Computed values

| Crystal | Space group | System | Functional | Remark | Result |
|---|---|---|---|---|---|
| 2H-WSe2 | P63/mmc | Ba on W's site, with the pure elements as reservoirs | rev-vdW-DF2 with HSE06 band edges | not checked against measurements | formation energy with the Fermi level at midgap 4.26 eV; defect charge state q (EF at midgap) -1 e |
| CaF2 | Fm-3m | interstitial C, with the pure elements as reservoirs | r²SCAN with HSE06 band edges | a lower state may be missing; not checked against measurements | formation energy with the Fermi level at midgap 7.71 eV; defect charge state q (EF at midgap) 0.00 e |
| antimonselite (Sb₂Se₃) | - | H_{Se}, Wyckoff position 4c, 3-fold coordinated by Sb, mean distance 2.87 Å, elemental reservoirs | DFT-HSE06 | not checked against measurements | formation energy with the Fermi level at midgap 1.11 eV; defect charge state q (EF at midgap) 1 e; formation energy E_f of the defect with charge +1 for a Fermi level at the top of the valence band 0.38 eV; formation energy E_f of the defect with charge -1 for a Fermi level at the top of the valence band 2.55 eV |
| HfZrO₄ | P-1 | Si_{Zr}, ordered phase of the alloy, optimal growth conditions for incorporation, chemical potentials of -7.11 eV (Si) and -9.04 eV (Zr) relative to their elemental references | r²SCAN with HSE06 band edges | not checked against measurements | formation energy with the Fermi level at midgap 2.79 eV |
| zinc blende GeSi | - | Ir_{Ge}, chemical potentials referenced to the elemental phases | rev-vdW-DF2 with HSE06 band edges | not checked against measurements | formation energy with the Fermi level at midgap 0.32 eV; defect charge state q (EF at midgap) 0.00 e |
| Aurivillius-phase SrBi2Ta2O9 | Cmc21 | Ca on Sr's site, with the pure elements as reservoirs | rev-vdW-DF2 with HSE06 band edges | not checked against measurements | formation energy with the Fermi level at midgap 0.10 eV; defect charge state q (EF at midgap) 0.00 e |
| monoclinic As₂Te₃ | - | Cr_{As}, 4i Wyckoff site, 6 Te neighbours, mean distance 2.87 Å, chemical potentials set to the elemental phases | rev-vdW-DF2 with HSE06 band edges | not checked against measurements | formation energy with the Fermi level at midgap -0.54 eV; defect charge state q (EF at midgap) 0.00 e |
| zinc blende BAs | - | H_{As}, chemical potentials referenced to the elemental phases | r²SCAN with HSE06 band edges | a lower state may be missing; not checked against measurements | formation energy with the Fermi level at midgap 4.45 eV; defect charge state q (EF at midgap) 0.00 e |
| AlN | - | Pd_{Al}, chemical potentials referenced to the elemental phases | rev-vdW-DF2 with HSE06 band edges | not checked against measurements | formation energy with the Fermi level at midgap 7.23 eV; defect charge state q (EF at midgap) -1 e |
| tungstenite (WS₂) | P6₃/mmc | Nb_{W}, chemical potentials referenced to the elemental phases | rev-vdW-DF2 with HSE06 band edges | not checked against measurements | formation energy with the Fermi level at midgap -1.38 eV; defect charge state q (EF at midgap) -1 e |
| cubic Sc2O3 | Ia-3 | B on Sc's site, on the 24d site with 6 O neighbours at a mean 2.12 Å, in the growth that favours it most, with chemical potentials relative to the elements of -0.15 eV for B and -3.1 eV for Sc | r²SCAN with HSE06 band edges | not checked against measurements | formation energy with the Fermi level at midgap 2.25 eV |
| tausonite (SrTiO₃) | - | Hf_{Ti}, chemical potentials referenced to the elemental phases | DFT-HSE06 | a hybrid suits this metal reservoir poorly; not checked against measurements | formation energy with the Fermi level at midgap -0.60 eV; defect charge state q (EF at midgap) 0.00 e; formation energy E_f of the defect with charge 0 for a Fermi level at the top of the valence band -0.60 eV |
| GaP | - | Ge_{Ga}, chemical potentials referenced to the elemental phases | r²SCAN with HSE06 band edges | not checked against measurements | formation energy with the Fermi level at midgap 1.34 eV; defect charge state q (EF at midgap) 1 e |
| 3C-SiC | F-43m | interstitial Ru, with the pure elements as reservoirs | r²SCAN with HSE06 band edges | a lower state may be missing; not checked against measurements | formation energy with the Fermi level at midgap 6.28 eV; defect charge state q (EF at midgap) 2 e |
| InAl7N8 | Cm | O on N's site, an ordered alloy, on the 4b site with 3 Al + 1 In neighbours at a mean 1.92 Å, with the pure elements as reservoirs | rev-vdW-DF2 with HSE06 band edges | not checked against measurements | formation energy with the Fermi level at midgap -2.71 eV; defect charge state q (EF at midgap) 1 e |
| cuprite (Cu₂O) | - | Naᵢ, chemical potentials referenced to the elemental phases | rev-vdW-DF2 with HSE06 band edges | a lower state may be missing; not checked against measurements | formation energy with the Fermi level at midgap 0.43 eV; defect charge state q (EF at midgap) 1 e |
| HfO2 | Pca21 | interstitial Li, with the pure elements as reservoirs | DFT-HSE06 | a lower state may be missing; not checked against measurements | formation energy with the Fermi level at midgap -0.27 eV; defect charge state q (EF at midgap) 1 e; formation energy E_f of the defect with charge +1 for a Fermi level at the top of the valence band -3.31 eV |
| cubic Y₂O₃ | - | In_{Y}, at the 8a Wyckoff position, CN = 6 (O), d_avg = 2.28 Å, Δμi = 0 for all exchanged species, referenced to the pure elements | DFT-HSE06 | a hybrid suits this metal reservoir poorly; not checked against measurements | formation energy with the Fermi level at midgap 5.55 eV; defect charge state q (EF at midgap) 0.00 e; formation energy E_f of the defect with charge 0 for a Fermi level at the top of the valence band 5.55 eV; formation energy E_f of the defect with charge -2 for a Fermi level at the top of the valence band 15.12 eV |
| ZnInGaO₄ | R3m | Sr_{Ga}, chemical potentials referenced to the elemental phases | rev-vdW-DF2 with HSE06 band edges | not converged with the cell's size; not checked against measurements | formation energy with the Fermi level at midgap 1.21 eV; defect charge state q (EF at midgap) -1 e |
| α-TeO2 | P41212 | S on O's site, in the growth that favours it most, with chemical potentials relative to the elements of -1.02 eV for S and -1.58 eV for O | r²SCAN with HSE06 band edges | not checked against measurements | formation energy with the Fermi level at midgap 2.18 eV |
| rutile MgF₂ | P4₂/mnm | Clᵢ, chemical potentials referenced to the elemental phases | rev-vdW-DF2 with HSE06 band edges | a lower state may be missing; not checked against measurements | formation energy with the Fermi level at midgap 3.33 eV; defect charge state q (EF at midgap) -1 e |
| Si₂CN₄ | Aea2 | Alᵢ, chemical potentials referenced to the elemental phases | r²SCAN with HSE06 band edges | a lower state may be missing; not checked against measurements | formation energy with the Fermi level at midgap 2.05 eV; defect charge state q (EF at midgap) 0.00 e |
| ZnSe | - | Taᵢ, chemical potentials referenced to the elemental phases | r²SCAN with HSE06 band edges | a lower state may be missing; not checked against measurements | formation energy with the Fermi level at midgap 3.61 eV; defect charge state q (EF at midgap) 2 e |
| alpha-Sb₂Te₃ | - | Hᵢ, chemical potentials referenced to the elemental phases | r²SCAN+rVV10 with HSE06 band edges | an unsure finite-size correction; a lower state may be missing; not checked against measurements | formation energy with the Fermi level at midgap 0.83 eV; defect charge state q (EF at midgap) -1 e |
| α-quartz SiO₂ | - | Ge_{Si}, chemical potentials referenced to the elemental phases | r²SCAN with HSE06 band edges | not checked against measurements | formation energy with the Fermi level at midgap 3.92 eV; defect charge state q (EF at midgap) 0.00 e |
| rutile TiO₂ | P4₂/mnm | vanadium dopant on a Ti site, chemical potentials referenced to the elemental phases | r²SCAN with HSE06 band edges | not checked against measurements | formation energy with the Fermi level at midgap 1.88 eV; defect charge state q (EF at midgap) 1 e |
| ferroelectric LiTaO₃ | R3c | B_{Li}, chemical potentials referenced to the elemental phases | r²SCAN with HSE06 band edges | not checked against measurements | formation energy with the Fermi level at midgap 0.21 eV; defect charge state q (EF at midgap) 2 e |
| ZrO₂ | Pca2₁ | Cr_{Zr}, chemical potentials referenced to the elemental phases | rev-vdW-DF2 with HSE06 band edges | not checked against measurements | formation energy with the Fermi level at midgap 5.50 eV; defect charge state q (EF at midgap) -1 e |
| anosovite-type Ta₃N₅ | - | Mo_{Ta}, site 8f (6 N, ⟨d⟩ = 2.09 Å), chemical potentials of the pure elements | rev-vdW-DF2 with HSE06 band edges | not checked against measurements | formation energy with the Fermi level at midgap 2.27 eV; defect charge state q (EF at midgap) 1 e |
| Ge₄Se₃S | P-1 | Bᵢ, ordered alloy, chemical potentials referenced to the elemental phases | DFT-HSE06 | a lower state may be missing; not checked against measurements | formation energy with the Fermi level at midgap 2.02 eV; defect charge state q (EF at midgap) 1 e; formation energy E_f of the defect with charge +3 for a Fermi level at the top of the valence band 0.59 eV; formation energy E_f of the defect with charge +1 for a Fermi level at the top of the valence band 1.28 eV; formation energy E_f of the defect with charge -2 for a Fermi level at the top of the valence band 4.09 eV; formation energy E_f of the defect with charge -3 for a Fermi level at the top of the valence band 5.14 eV |
| 3R-MoS₂ | R3m | Cr_{Mo}, chemical potentials referenced to the elemental phases | rev-vdW-DF2 with HSE06 band edges | not checked against measurements | formation energy with the Fermi level at midgap 0.70 eV; defect charge state q (EF at midgap) 0.00 e |
| 2H-MoSe₂ | - | La_{Mo}, chemical potentials referenced to the elemental phases | r²SCAN+rVV10 with HSE06 band edges | not checked against measurements | formation energy with the Fermi level at midgap 0.93 eV; defect charge state q (EF at midgap) -1 e |